Q: What does HSE give for a neutral rhodium-on-gallium antisite (Rh_Ga) in Li2RhGa in F-43m, cubic (32-atom cell)?
A: The electronic density of states near the Fermi level (within about 0.4 eV) is 0.300 states/eV per atom.

Q: What does GGA-PBEsol give for a neutral Cu-on-Mn antisite in MnCu4In in P63mc (36-atom cell)?
A: The electronic density of states near the Fermi level (within about 0.4 eV) is 0.374 states/eV per atom, the spin polarization near E_F is -3.31 %, the net magnetic moment of the simulation cell (spin only) is 19.97 μ_B and the maximum local spin moment is 3.916 μ_B.

Task: estimate the GGA-PBEsol result for the neutral gallium vacancy (V_Ga) in Ta4Ga2N in Pbam, orthorhombic (28-atom cell).
Answer: electronic density of states near the Fermi level (within about 0.4 eV) 0.513 states/eV per atom

Task: estimate the r²SCAN result for HfTiW2As4 in Cm.
Answer: electronic density of states near the Fermi level (within about 0.4 eV) 0.390 states/eV per atom and E_mix (ref. TiWAs2 and HfWAs2, both Pmc21) 8.233 meV atom⁻¹

Q: What does GGA-PBEsol give for LaGe in Pnma, orthorhombic?
A: The electronic density of states near the Fermi level (within about 0.4 eV) is 0.801 states/eV per atom.

Task: estimate the HSE result for a ruthenium dopant on an iridium site (Ru_Ir) in Sr5Ir3O12 in P-62m, hexagonal (1 in 6) (remark: doubtful: the cells may be in different spin or electronic states, so their differences needn't come from the stated change).
Answer: electronic density of states near the Fermi level (within about 0.4 eV) 0.074 states/eV per atom

Task: estimate the GGA-PBEsol result for a niobium dopant on a tungsten site (Nb_W) in TiWO5 in Pmm2, orthorhombic (25% Nb).
Answer: electronic density of states near the Fermi level (within about 0.4 eV) 0.234 states/eV per atom

Task: estimate the r²SCAN result for a molybdenum dopant on a tungsten site (Mo_W) in Nb3WC4 in R-3m, rhombohedral (1 in 4).
Answer: electronic density of states near the Fermi level (within about 0.4 eV) 0.370 states/eV per atom

Task: estimate the GGA-PBEsol result for an aluminum dopant on a nickel site (Al_Ni) (12-fold site) in Ti5Ni7 in P-3m1, trigonal (1 in 21).
Answer: electronic density of states near the Fermi level (within about 0.4 eV) 1.215 states/eV per atom

Task: estimate the GGA-PBEsol result for MgSc5CuNi5 in Cm, monoclinic.
Answer: electronic density of states near the Fermi level (within about 0.4 eV) 0.647 states/eV per atom and E_mix (ref. MgSc5Cu6 and MgSc5Ni6, both Immm) 0.235 meV atom⁻¹

Task: estimate the HSE result for the neutral hafnium vacancy (V_Hf) (site 2 of 2) in Hf2AsP in R3m, rhombohedral (52-atom cell).
Answer: electronic density of states near the Fermi level (within about 0.4 eV) 0.200 states/eV per atom

Q: What does HSEsol give for a silver dopant on a copper site (Ag_Cu) in Cu3Ge in P6_3/mmc, hexagonal (1 in 18)?
A: The electronic density of states near the Fermi level (within about 0.4 eV) is 0.212 states/eV per atom.

Task: estimate the vdW-DF2 result for a neutral Al vacancy in Ti3AlN2 in P63/mmc (48-atom cell).
Answer: electronic density of states near the Fermi level (within about 0.4 eV) 0.581 states/eV per atom

Task: estimate the r²SCAN result for a carbon dopant on a boron site (C_B) in HfCo2B2 in I4/mmm, tetragonal (1 in 10).
Answer: electronic density of states near the Fermi level (within about 0.4 eV) 0.384 states/eV per atom

Task: estimate the r²SCAN result for Co3Pd2 in P-6m2, hexagonal.
Answer: electronic density of states near the Fermi level (within about 0.4 eV) 0.885 states/eV per atom, spin polarization near E_F -67.35 % and maximum local spin moment 2.216 μ_B

Q: What does AM05 give for a nickel dopant on a copper site (Ni_Cu) in Mg2IrCuO6 in R3, rhombohedral (1 in 4)?
A: The electronic density of states near the Fermi level (within about 0.4 eV) is 0.582 states/eV per atom, the spin polarization near E_F is -0.51 %, the net magnetic moment of the simulation cell (spin only) is 0.447 μ_B and the maximum local spin moment is 0.153 μ_B.

Q: What does r²SCAN give for a zinc dopant on an aluminum site (Zn_Al) in MoAl in Fd-3m, cubic (1 in 16)?
A: The electronic density of states near the Fermi level (within about 0.4 eV) is 0.371 states/eV per atom.

Task: estimate the WC result for a hydrogen dopant on a carbon site (H_C) (next to 5 Ti and 1 Zr) in TiZrCN in P4mm, tetragonal (1 in 8).
Answer: electronic density of states near the Fermi level (within about 0.4 eV) 0.334 states/eV per atom

Q: What does r²SCAN give for Mn3FeB3C in Pm, monoclinic?
A: The electronic density of states near the Fermi level (within about 0.4 eV) is 0.366 states/eV per atom, the spin polarization near E_F is 5.96 %, the G_Hill is 162.0 GPa, the polycrystalline Young's modulus (Hill) is 388.8 GPa, the maximum local spin moment is 2.757 μ_B and the Poisson's ratio (Voigt–Reuss–Hill average) is 0.200.

Task: estimate the HSE result for a bismuth dopant on a tin site (Bi_Sn) in PdNiCuSn in I-4m2, tetragonal (1 in 8).
Answer: electronic density of states near the Fermi level (within about 0.4 eV) 0.346 states/eV per atom

Task: estimate the r²SCAN+SOC result for the neutral ruthenium vacancy (V_Ru) in RuIr5 in Cmmm, orthorhombic (36-atom cell).
Answer: electronic density of states near the Fermi level (within about 0.4 eV) 0.906 states/eV per atom

Q: What does optPBE-vdW give for the neutral manganese vacancy (V_Mn) (site 2 of 2) in Mn3Ge in I4/mmm, tetragonal (32-atom cell)?
A: The electronic density of states near the Fermi level (within about 0.4 eV) is 0.781 states/eV per atom, the spin polarization near E_F is -33.18 %, the net magnetic moment of the simulation cell (spin only) is 5.916 μ_B and the maximum local spin moment is 2.630 μ_B.

Task: estimate the r²SCAN+SOC result for D022 TaPd3 in I4/mmm, tetragonal.
Answer: electronic density of states near the Fermi level (within about 0.4 eV) 0.363 states/eV per atom

Q: What does HSE give for an arsenic dopant on a phosphorus site (As_P) in Mg2Cu3P in P6_3/mmc, hexagonal (1 in 6)?
A: The electronic density of states near the Fermi level (within about 0.4 eV) is 0.169 states/eV per atom.